Calculated properties

1. CeFe2AsN [Cmcm]: r²SCAN density 7.80 g/cm^3, energy relative to competing phases -7 meV/atom, cohesive energy Ec 5.00 eV atom⁻¹, total DOS at the Fermi energy 0.61 per eV per atom
2. CrF6LiV [P4_2nm, tetragonal]: GGA-PBE volume per atom 11.5 Å³/atom
3. K4Co3FeO8 [P-4]: r2SCAN+U volume per atom 15.0 Å³/atom
4. Hf4ReOs4Sn [R-3m]: r²SCAN shear modulus 113 GPa, Young modulus 291 GPa
5. AlCaGe [I4_1md, tetragonal]: r²SCAN heat of formation -0.51 eV atom⁻¹
6. K3NbO10Sc4 [P1, triclinic]: r2SCAN+rVV10 volume per atom 14.9 Å³/atom
7. B8CrV [P2/m, monoclinic]: r²SCAN density 4.17 g/cm^3, cohesive energy Ec 6.06 eV atom⁻¹, total DOS at the Fermi energy 0.213 per eV per atom
8. Li4GeO3(O2) [P21]: r²SCAN heat of formation -1.83 eV atom⁻¹
9. CrMn3O8 [P1, triclinic]: r2SCAN+U density 4.73 g/cm^3, energy relative to competing phases 29 meV/atom
10. ordered CuTe0.5S1.5 [P31m, trigonal]: r2SCAN+rVV10 density 4.12 g/cm^3, cohesive energy Ec 3.41 eV atom⁻¹
11. CuKS [Pnma, orthorhombic]: r²SCAN heat of formation -0.86 eV atom⁻¹
12. B2HfRu2Ta2 [Cmmm, orthorhombic]: r²SCAN volume per atom 13.2 Å³/atom